formula & system & functional & remark & result \\
\hline
free-standing Hf$_{0.5}$Zr$_{0.5}$O$_2$ slab (parent phase: polar orthorhombic Pca21, orientation: (010), cation layers: 6) & polar axis c, Hf and Zr in alternate planes, 2×1 cell, bare, doped with 1 Ge for Hf per 53 Å² cell, dopants in the outermost cation layer & r2SCAN on r2SCAN+rVV10 geometries & not checked against measurements & E$_{sol}$ (from rutile GeO$_2$, releasing m-HfO$_2$) -0.336 eV per Ge; change in vacuum-level offset upon doping (face nearer the dopants minus far face) -0.24 eV \\
CNH on the Al/Cu-terminated η2-CuAl(001) surface, with a the longest and b the shortest cell axis & - & rev-vdW-DF2 & - & net QTAIM charge on the adsorbate -2.14 e; work function change upon adsorption at one adsorbate per 1.23 nm² -0.18 eV; upper end of the adsorbate's harmonic vibrational spectrum 3300 1/cm \\
V_O in amorphous In-Sn-O (In:Sn = 1:1 at. ratio) & mean value over the sites & DD-PBE0 & a learned potential made the glass; not checked against measurements & lowest vacancy hopping barrier for a single hop in the +2 charge state 0.64 eV \\
polar Pca2₁ ZrO$_2$ containing Sc on 12.5% of cation sites together with compensating O-site vacancies on 3.12% of O sites & (001) film, biaxial strain ε = 0%, one quasi-random cation arrangement in a Zr$_{28}$Sc$_4$O$_{62}$ cell & r2SCAN+rVV10 & - & ECN of Sc 6.2; average bond length of Sc 2.136 Å; ECN of Zr 6.6; average bond length of Zr 2.139 Å; ECN of O 3.4; average bond length of O 2.140 Å \\